First-principles data

## Ca3Cu2Ga9 (Immm, orthorhombic)
DFT (r2SCAN) results
imaginary part of the interband dielectric function at 0.5 eV: 50
imaginary part of the interband dielectric function at 0.75 eV: 46
imaginary part of the interband dielectric function at 1 eV: 36
imaginary part of the interband dielectric function at 1.25 eV: 41
imaginary part of the interband dielectric function at 1.5 eV: 44
imaginary part of the interband dielectric function at 2 eV: 28

## CsReBrCl3 (Ama2)
r2SCAN+rVV10 results
average Bader volume of Cs: 37.4 Å^3
average Bader volume of Re: 13.7 Å^3
average Bader volume of Br: 31.3 Å^3
average Bader volume of Cl: 29.6 Å^3

## Ti2V2Rh (I4/mmm, tetragonal)
DFT (r2SCAN) results
ωp: 3.27 eV
vF,rms: 2.69 ×10⁵ m/s
resistivity–mean free path product (ρλ): 13.6 ×10⁻¹⁶ Ω m²
ħω_p,min: 2.06 eV
largest principal value of ωp: 3.73 eV
product of resistivity and electron mean free path along the most favourable axis: 10.4 ×10⁻¹⁶ Ω m²

## CaAgCuF6 (P-31c, trigonal)
DFT (r2SCAN) results
bulk modulus divided by modulus of rigidity: 3.21
longitudinal sound velocity: 4.31 km/s
S-wave velocity VS: 2.02 km/s
average speed of sound: 2.27 km/s
Debye temperature θD: 282 K
glass limit of κ_lat: 0.81 W/m-K